Q: What does HSE06 hybrid DFT give for the V_Zn-V_Zn complex in InGaZnO4 in P2/m (Ga and Zn ordered in rows, charge -1, spin 1/2, about C1 symmetry, nucleus: In with 5 O at 2.09 to 2.18 Å, 3.23 Å from the atom with the most spin) (remark: the isotropic part lacks core polarization)?
A: The indium-115 isotropic HFC constant is -6.16 MHz and the ¹¹⁵In anisotropic HF coupling A_aniso (A∥ = A_iso + 2A_aniso) is 0.75 MHz.

Q: What does r2SCAN on HSE06 geometries give for the V_In-Zn_In complex in bixbyite In2O3 in Ia-3 (charge -1, spin 1/2, on the In site with 6 O at a mean 2.18 Å and the In site with 6 O at a mean 2.19 Å, about C1 symmetry, nucleus: In with 6 O at 2.14 to 2.35 Å, 3.21 Å from the atom with the most spin) (remark: the isotropic part lacks core polarization)?
A: The indium-115 isotropic HFC constant is -48.3 MHz and the ¹¹⁵In anisotropic HF coupling A_aniso (A∥ = A_iso + 2A_aniso) is -0.88 MHz.